orthorhombic HfTi2PtAu2Al3 [Amm2, No. 38]
functional: DFT-PBEsol
density of states within about 0.2 eV of the Fermi level: 0.456 states/eV per atom
shear modulus (Hill average): 65.14 GPa
Young's modulus (Hill average): 171.3 GPa
Poisson's ratio (Hill average): 0.315
longitudinal speed of sound in a polycrystal: 4.817 km/s
transverse speed of sound in a polycrystal: 2.503 km/s

zinc-blende cadmium monosulfide
functional: DFT-HSE06
computed band gap: 1.80 eV
experimental value: band gap 2.5 eV (cubic, 298 K)

orthorhombic VMoSiGe [Pmm2, No. 25]
functional: DFT-PBEsol
remark: without LO-TO splitting
highest zone-center phonon: 404 cm-1

TiPdAuIn [F-43m]
functional: DFT-PBEsol
remark: without LO-TO splitting
highest zone-center phonon: 172 cm-1

orthorhombic LiMg2Hf3Ir6 [Immm, No. 71]
functional: r2SCAN+rVV10
density of states within about 0.4 eV of the Fermi level: 0.280 states/eV per atom

tetragonal AgAlSiS4 [I-4, No. 82], +1% biaxial strain in the (001) plane
functional: DFT-PBEsol
energy relative to the unstrained cell: 0.474 meV/atom
mean in-plane stress, positive in tension: 0.354 GPa

orthorhombic Sr2SnTe3Se [Ama2, No. 40]
functional: DFT (LDA)
computed smallest direct gap: 1.234 eV

orthorhombic Zn4SeTe3 [Pmm2, No. 25]
functional: DFT-PBEsol
elastic Debye temperature: 234.7 K

cubic IrSn2 [Fm-3m, No. 225]
functional: DFT-PBEsol
density of states within about 0.2 eV of the Fermi level: 0.441 states/eV per atom
mean Fermi velocity: 7.568 10⁵ m/s

Mg2SiO4 [P-3m1]
functional: DFT-r2SCAN
lattice constant a: 5.925 Å
lattice constant c: 4.774 Å
density: 3.219 g/cm³
mean distance to the nearest neighbour: 1.767 Å
shortest distance from Si to its first shell of neighbours: 1.616 Å
longest distance from Si to its first shell of neighbours: 1.656 Å
experimental value: Mg2SiO4 (forsterite, Pnma): density 3.214 g/cm³ (298 K, theoretical, from X-ray diffraction)

tetragonal HfPt2Au [I4/mmm, No. 139]
functional: DFT-PBEsol
elastic constant C13: 184.3 GPa
elastic constant C33: 341.6 GPa
elastic constant C44: 116.4 GPa
Poisson's ratio (Hill average): 0.318
longitudinal speed of sound in a polycrystal: 4.287 km/s
transverse speed of sound in a polycrystal: 2.215 km/s

La3CuSnSe7 [P63], -3% uniaxial strain along [11-20]
functional: PET-MAD-S 1.6+D3(BJ) (machine-learned potential)
remark: doubtful
energy relative to the unstrained cell: 3.918 meV/atom
uniaxial stress, positive in tension: -1.557 GPa